{"compound": "Au2Sn", "space_group": "I4/mmm", "system": "(101) surface, 17.0 Å film", "method": "SOGGA", "density of states within about 0.2 eV of the Fermi level [states/eV per atom]": 0.320}
{"compound": "Ni2AgSn", "system": "(100)-oriented slab, thickness ≈ 9 Å, indexed as {0001} in the underlying hexagonal cell", "method": "HSE12", "density of states within about 0.2 eV of the Fermi level [states/eV per atom]": 0.386}
{"compound": "CeIr2Ge2 (100)", "space_group": "P4/nmm", "system": "film thickness 4.2 Å", "method": "r2SCAN", "density of states within about 0.2 eV of the Fermi level [states/eV per atom]": 0.593, "spin polarisation near the Fermi level [%]": 32.18, "largest spin moment on one atom [μB]": 0.573}
{"compound": "Pt2PdIn4", "system": "(10-11) film, about 7 Å thick (on the ordered crystal's own axes), with Al for the outermost In", "method": "r2SCAN", "remark": "doubtful", "density of states within about 0.2 eV of the Fermi level [states/eV per atom]": 0.335}
{"compound": "Ti5Cu", "space_group": "Cmmm", "system": "(100) surface, 8.0 Å film", "method": "optB88-vdW", "density of states within about 0.2 eV of the Fermi level [states/eV per atom]": 1.531}
{"compound": "RhAl3 (0001)", "space_group": "P63/mmc", "system": "film thickness 7.7 Å", "method": "BLYP", "density of states within about 0.2 eV of the Fermi level [states/eV per atom]": 0.579}
{"compound": "Ir8Rh", "system": "(100)-oriented slab, thickness ≈ 8 Å, indexed as {110} in the underlying cubic cell, Ni substituted for the outermost Ir", "method": "vdW-DF-cx", "density of states within about 0.2 eV of the Fermi level [states/eV per atom]": 1.524, "spin polarisation near the Fermi level [%]": -4.20, "largest spin moment on one atom [μB]": 0.362}
{"compound": "SnGe4C", "space_group": "Cm", "method": "optB86b-vdW", "density of states within about 0.2 eV of the Fermi level [states/eV per atom]": 0.104}
{"compound": "Cu5Ge (100)", "space_group": "C2/m", "system": "film thickness 15.3 Å", "method": "LDA", "density of states within about 0.2 eV of the Fermi level [states/eV per atom]": 0.276}
{"compound": "Zr2Si", "space_group": "P-62m", "system": "(10-10) surface, 6.3 Å film", "method": "AM05", "density of states within about 0.2 eV of the Fermi level [states/eV per atom]": 1.533}
{"compound": "CaAu3Sn3 (010)", "space_group": "P21/m", "system": "film thickness 9.4 Å", "method": "r2SCAN+SOC", "density of states within about 0.2 eV of the Fermi level [states/eV per atom]": 0.369}
{"compound": "YPt2Al", "space_group": "P63/mmc", "method": "GAM", "density of states within about 0.2 eV of the Fermi level [states/eV per atom]": 0.520}
{"compound": "VPt8", "space_group": "I4/mmm", "method": "r2SCAN+D3(BJ)-ATM+SOC", "density of states within about 0.2 eV of the Fermi level [states/eV per atom]": 1.005}
{"compound": "Co3PtNi2", "system": "(100) film, about 11 Å thick (on the ordered crystal's own axes), with Fe for the outermost Ni", "method": "BEEF-vdW", "density of states within about 0.2 eV of the Fermi level [states/eV per atom]": 1.156, "spin polarisation near the Fermi level [%]": -70.76, "largest spin moment on one atom [μB]": 2.906}
{"compound": "Co5GeSi4", "space_group": "P4/m", "system": "(110) surface, 18.1 Å film", "method": "BEEF-vdW", "density of states within about 0.2 eV of the Fermi level [states/eV per atom]": 0.488}
{"compound": "Ag2CuAl2 (0001)", "space_group": "R-3m", "system": "film thickness 10.7 Å", "method": "EV93", "remark": "doubtful", "density of states within about 0.2 eV of the Fermi level [states/eV per atom]": 0.279}
{"compound": "Pt3CuAl6", "space_group": "P3m1", "method": "HSE03", "density of states within about 0.2 eV of the Fermi level [states/eV per atom]": 0.169}
{"compound": "Ni2AgIn2", "space_group": "P3m1", "system": "(11-20) surface, 8.6 Å film", "method": "r2SCAN", "remark": "doubtful", "density of states within about 0.2 eV of the Fermi level [states/eV per atom]": 0.603}
{"compound": "Mn2Co3Ge (10-10)", "space_group": "P-3m1", "system": "film thickness 3.5 Å", "method": "HSE06", "density of states within about 0.2 eV of the Fermi level [states/eV per atom]": 0.312, "spin polarisation near the Fermi level [%]": 5.26, "largest spin moment on one atom [μB]": 4.113}
{"compound": "SrMg4Ga2 (100)", "space_group": "Cmmm", "system": "film thickness 4.5 Å", "method": "optB88-vdW", "remark": "doubtful", "density of states within about 0.2 eV of the Fermi level [states/eV per atom]": 0.588}
{"compound": "Pt2PdCu3 (110)", "space_group": "P4/mmm", "system": "film thickness 5.8 Å", "method": "PBEsol", "density of states within about 0.2 eV of the Fermi level [states/eV per atom]": 0.984}
{"compound": "LaSc2Ni (110)", "space_group": "P4/mmm", "system": "film thickness 9.2 Å", "method": "r2SCAN", "density of states within about 0.2 eV of the Fermi level [states/eV per atom]": 1.003}
{"compound": "TaNb3C2N2 (11-20)", "space_group": "P-6m2", "system": "film thickness 4.5 Å", "method": "optB88-vdW", "density of states within about 0.2 eV of the Fermi level [states/eV per atom]": 0.713}
{"compound": "BaSrIn", "system": "(110) film, about 14 Å thick, with La for the outermost Ba", "method": "HSE06", "density of states within about 0.2 eV of the Fermi level [states/eV per atom]": 1.006}
{"compound": "CoIn8", "space_group": "P-62m", "method": "r2SCAN", "density of states within about 0.2 eV of the Fermi level [states/eV per atom]": 0.428}
{"compound": "ScTi2Zn6", "space_group": "P6/mmm", "system": "(10-10) surface, 6.4 Å film", "method": "HSE06", "density of states within about 0.2 eV of the Fermi level [states/eV per atom]": 0.852}
{"compound": "IrGe (110)", "space_group": "Pnma", "system": "film thickness 7.5 Å", "method": "HSE03", "density of states within about 0.2 eV of the Fermi level [states/eV per atom]": 0.406}
{"compound": "Cr2Rh3Pt4", "space_group": "C2/m", "method": "PBEsol", "remark": "not the ground state", "density of states within about 0.2 eV of the Fermi level [states/eV per atom]": 1.207, "spin polarisation near the Fermi level [%]": 14.13, "shear modulus (Hill average) [GPa]": 141.0, "Young's modulus (Hill average) [GPa]": 355.8, "largest spin moment on one atom [μB]": 1.785, "Poisson's ratio (Hill average)": 0.262}
{"compound": "WAs2", "space_group": "C2/m", "method": "LDA", "density of states within about 0.2 eV of the Fermi level [states/eV per atom]": 0.398}
{"compound": "Y3Rh2Au3", "space_group": "P-62m", "method": "PBEsol", "density of states within about 0.2 eV of the Fermi level [states/eV per atom]": 0.469, "shear modulus (Hill average) [GPa]": 39.33, "Young's modulus (Hill average) [GPa]": 106.0, "elastic constant C11 [GPa]": 175.8, "elastic constant C12 [GPa]": 100.5, "elastic constant C13 [GPa]": 90.35}
{"compound": "Mn2B", "space_group": "I4/mcm", "system": "(101) surface, 7.9 Å film", "method": "PBEsol", "remark": "doubtful", "density of states within about 0.2 eV of the Fermi level [states/eV per atom]": 0.738, "spin polarisation near the Fermi level [%]": 14.04, "largest spin moment on one atom [μB]": 2.701}
{"compound": "FeNi2 (110)", "space_group": "I4/mmm", "system": "film thickness 8.7 Å", "method": "WC", "density of states within about 0.2 eV of the Fermi level [states/eV per atom]": 0.966, "spin polarisation near the Fermi level [%]": -56.44, "largest spin moment on one atom [μB]": 2.961}